Compound; System; Method; Remark; Result
hydroxylated α-phase Al₂O₃(0001) with 15.3 bridging OH per nm², after adsorbing 2.9 HF per nm²; 1.37 nm² cell; r2SCAN+rVV10; a rebuilt layer, which a real surface needn't reach; "initial mean Bader charge of surface Al later bonded to 1 added F 2.60 e; mean net atomic charge (Bader) after modification, surface Al with 1 added F neighbors 2.60 e; initial mean bond distance to back-bonded O neighbours, intact bonds, for surface Al that takes up 1 added F 1.897 Å; average backbond length to O after the modification for surface Al bound to 1 of the added F (intact backbonds only) 1.884 Å"
reaction Si3H8* + Cl* → SiH3SiH2SiH2* + HCl* on Mo/Si-terminated tetragonal MoSi2(110); -; harmonic transition-state theory on r2SCAN+rVV10//rev-vdW-DF2; "the same calculation in rev-vdW-DF2 missed its lab check on barriers; a bond is so stretched that an adsorbate may be little more than its pieces"; common logarithm of the rate constant of the back reaction in s⁻¹ per site, at 300 °C and unit coverages 10.8